Computed values

[GGA-PBEsol] HfTi5C2N4 [Pmm2], Mn substituting for Ti (site 5 of 5), 1 in 20: energy of substitution = 3.5 eV
[r2SCAN+SOC] ZnMg5 [R32], mercury-for-zinc substitution (HgZn), 1 in 8 (remark: doubtful: it includes the strain energy of another functional's geometry): energy of substitution = -0.7 eV
[r²SCAN] Cu3AsS4 [P-43m], iridium-for-copper substitution (IrCu), 1 in 12: energy of substitution = 1.3 eV
[HSE] ZrB2 [P-3m1], nickel-for-zirconium substitution (NiZr), 1 in 18: energy of substitution = 5.2 eV
[r²SCAN] HfZn2O4 [C2/m], gallium-for-zinc substitution (GaZn), 1 in 10: energy of substitution = 1.2 eV
[r²SCAN] CaCoNiGe2 [I-4m2], Ir substituting for Co, 1 in 5 (remark: doubtful): energy of substitution = -0.8 eV
[GGA-PBEsol] Al2Ga4P3Sb3 [Cm], germanium-for-aluminum substitution (GeAl) (next to 2 P and 2 Sb), 1 in 6: energy of substitution = 1.3 eV
[DFT-LDA] SrTa4O11 [P6322], Hf substituting for Ta (site 2 of 2), 1 in 8 (remark: doubtful: it includes the strain energy of another functional's geometry): energy of substitution = 1.0 eV
[MACE-MPA-0 (machine-learned potential)] GaTa5Si2 [Fmmm], tin-for-gallium substitution (SnGa), 1 in 4: energy of substitution = 0.9 eV
[PET-OMAD-S (machine-learned potential)] IrSnSe [P21/c], P substituting for Sn, 1 in 12: energy of substitution = 0.3 eV
[r²SCAN] SnSrNa2Cl6 [R3], potassium-for-sodium substitution (KNa) (site 1 of 2), 1 in 8: energy of substitution = -0.2 eV
[r²SCAN] MoTiCN [P6_3mc], phosphorus-for-nitrogen substitution (PN), 1 in 8 (remark: doubtful): energy of substitution = 2.2 eV
[r²SCAN] Hf3Ru4Al [R-3m], Zr substituting for Hf (14-fold site), 1 in 12: energy of substitution = 0.2 eV
[GGA-PBEsol] Nb4TaSe2S2 [C2/m], bromine-for-sulfur substitution (BrS), 1 in 6: energy of substitution = 2.1 eV
[PET-OMat-S (machine-learned potential)] Zn2GeO4 [I4_1/amd], gallium-for-germanium substitution (GaGe), 1 in 4: energy of substitution = 1.1 eV
[GGA-PBEsol] In2Ga6AsSb7 [P1], Sn substituting for In (site 2 of 2), 1 in 6 (remark: doubtful): energy of substitution = 0.4 eV